Formula	Space group	System	Functional	Remark	Result
BaSrTi₂O₆	No. 6	+3% uniaxial strain along [100], other dimensions held	DFT (PBE)	-	total energy per atom referenced to zero strain 3.052 meV/atom; stress along the uniaxial loading direction (positive for tension) 2.668 GPa
Sn2GeSi7	Cm	-1% biaxial strain in the (010) plane	GFN1-xTB (tight binding)	-	total energy per atom referenced to zero strain 2.220 meV/atom; mean in-plane normal stress in the tension-positive convention -1.478 GPa
PbCl₂	-	atomically thin sheet, +0.5% uniaxial strain along a shortest lattice vector	DFT (PBE)	-	total energy per atom referenced to zero strain 0.071 meV/atom; 2D uniaxial stress σ (positive in tension) 0.081 N/m
Hf₃Ti₄N₇	No. 71	+2.4% shear strain between [100] and [010]	PET-OMat-S (machine-learned potential)	-	total energy per atom referenced to zero strain 2.293 meV/atom; σ_shear 2.957 GPa
Ta3Ti2C5	C2/m	-0.75% uniaxial strain along [010]	MACE-MPA-0 (machine-learned potential)	-	total energy per atom referenced to zero strain 1.254 meV/atom; stress along the uniaxial loading direction (positive for tension) -5.020 GPa
GaInAsSb	No. 25	+2% uniaxial strain along [010]	PET-OMat-S (machine-learned potential)	-	total energy per atom referenced to zero strain 2.602 meV/atom; stress along the uniaxial loading direction (positive for tension) 1.390 GPa
CdMnCl₄	-	atomically thin sheet, +1.2% biaxial strain in its plane	MACE-MPA-0 (machine-learned potential)	-	total energy per atom referenced to zero strain 1.612 meV/atom; mean in-plane 2D stress (positive = tensile) 0.489 N/m
ferberite (FeWO₄)	-	+1.6% uniaxial strain along [001]	PET-OMat-S (machine-learned potential)	-	total energy per atom referenced to zero strain 1.640 meV/atom; stress along the uniaxial loading direction (positive for tension) 2.801 GPa
WMoO₆	-	atomically thin sheet, +1.6% biaxial strain in its plane	PET-MAD-S 1.6 (machine-learned potential)	-	total energy per atom referenced to zero strain 5.153 meV/atom; mean in-plane 2D stress (positive = tensile) 2.789 N/m
Cs₂TeI₆	No. 225	+2% uniaxial strain along [111]	MACE-MPA-0+D3(BJ) (machine-learned potential)	-	total energy per atom referenced to zero strain 1.096 meV/atom; stress along the uniaxial loading direction (positive for tension) 0.378 GPa
Ge₃Si₅	No. 25	+3% biaxial strain in the (001) plane, other dimensions held	Tersoff (force field)	-	total energy per atom referenced to zero strain 22.58 meV/atom; mean in-plane normal stress in the tension-positive convention 5.402 GPa
cubic ZnTe	-	-3% biaxial strain in the (110) plane, other dimensions held	DFT (PBE)	-	total energy per atom referenced to zero strain 19.28 meV/atom; mean in-plane normal stress in the tension-positive convention -3.592 GPa
Cd₂Zn₂S₃Se	No. 156	+3% biaxial strain in the (0001) plane, other dimensions held	PET-OMAD-S (machine-learned potential)	-	total energy per atom referenced to zero strain 16.16 meV/atom; mean in-plane normal stress in the tension-positive convention 3.562 GPa
MgCd₂ZnTe₄	No. 8	-2% biaxial strain in the (001) plane	DFT (PBE)	-	total energy per atom referenced to zero strain 4.742 meV/atom; mean in-plane normal stress in the tension-positive convention -1.073 GPa
HfTiS₂Se₂	-	atomically thin sheet, +1.5% uniaxial strain along a shortest lattice vector	DFT (PBEsol)	-	total energy per atom referenced to zero strain 1.542 meV/atom; 2D uniaxial stress σ (positive in tension) 1.025 N/m
RbAu	No. 221	+2.25% biaxial strain in the (001) plane	DFT (PBE)	-	total energy per atom referenced to zero strain 2.595 meV/atom; mean in-plane normal stress in the tension-positive convention 0.521 GPa
Cu₂Cr₂PAs	No. 99	+5.4% shear strain between [110] and [001]	PET-OMat-S (machine-learned potential)	-	total energy per atom referenced to zero strain 4.964 meV/atom; σ_shear 2.187 GPa
Ga2AlAs2Sb	Cm	+0.75% shear strain between [001] and [010]	DFT (PBE)	-	total energy per atom referenced to zero strain 0.144 meV/atom; σ_shear 0.243 GPa
Pb₆SSe₂Te₃	No. 5	+2.4% biaxial strain in the (100) plane	SevenNet-l3i5 (machine-learned potential)	-	total energy per atom referenced to zero strain 4.410 meV/atom; mean in-plane normal stress in the tension-positive convention 0.872 GPa
Ba₂CaTi₃O₉	No. 65	+2.4% shear strain between [001] and [100]	DFT (r2SCAN)	-	total energy per atom referenced to zero strain 2.696 meV/atom; σ_shear 2.926 GPa
TiHf₂O₆	No. 21	+1.2% shear strain between [100] and [010]	PET-OMat-S (machine-learned potential)	-	total energy per atom referenced to zero strain 0.181 meV/atom; σ_shear 0.206 GPa
In₂GeSiO₇	No. 8	-3% uniaxial strain along [100], other dimensions held	DFT (PBEsol)	doubtful	total energy per atom referenced to zero strain 6.673 meV/atom
Pb2ZrTiO6	I4/m	-1.5% biaxial strain in the (001) plane	DFT-LDA	-	total energy per atom referenced to zero strain 5.917 meV/atom; mean in-plane normal stress in the tension-positive convention -4.829 GPa
In₆PAs₄Sb	No. 6	-1% biaxial strain in the (001) plane	DFT (PBE)	-	total energy per atom referenced to zero strain 1.948 meV/atom; mean in-plane normal stress in the tension-positive convention -1.042 GPa
In4Ga2P3As3	Cm	-0.5% biaxial strain in the (001) plane	PET-MAD-S 1.6 (machine-learned potential)	-	total energy per atom referenced to zero strain 0.500 meV/atom; mean in-plane normal stress in the tension-positive convention -0.650 GPa
PtSSe	-	sheet, +0.8% biaxial strain in its plane	rVV10	-	total energy per atom referenced to zero strain 1.387 meV/atom; mean in-plane 2D stress (positive = tensile) 0.740 N/m
ScCu2GaO4	P312	+1.5% biaxial strain in the (0001) plane	PET-OMAD-S (machine-learned potential)	-	total energy per atom referenced to zero strain 3.857 meV/atom; mean in-plane normal stress in the tension-positive convention 3.403 GPa
KScO2	R-3m	-3% uniaxial strain along [1-100]	PET-MAD-S 1.6 (machine-learned potential)	-	total energy per atom referenced to zero strain 7.907 meV/atom; stress along the uniaxial loading direction (positive for tension) -6.240 GPa
CuIn2Se3Br	P1	+2% uniaxial strain along [100]	MACE-MPA-0 (machine-learned potential)	-	total energy per atom referenced to zero strain 0.593 meV/atom; stress along the uniaxial loading direction (positive for tension) 0.335 GPa
Al₂TaNbO₈	No. 8	+0.75% biaxial strain in the (001) plane	DFT (PBE)	-	total energy per atom referenced to zero strain 1.369 meV/atom; mean in-plane normal stress in the tension-positive convention 2.688 GPa
monoclinic LiYO₂	No. 14	-1.2% biaxial strain in the (001) plane	DFT (PBE)	-	total energy per atom referenced to zero strain 2.094 meV/atom; mean in-plane normal stress in the tension-positive convention -1.919 GPa
Ru₂Co₃Cu₅	No. 187	-1% biaxial strain in the (10-10) plane	PET-OMat-S (machine-learned potential)	-	total energy per atom referenced to zero strain 2.304 meV/atom; mean in-plane normal stress in the tension-positive convention -3.147 GPa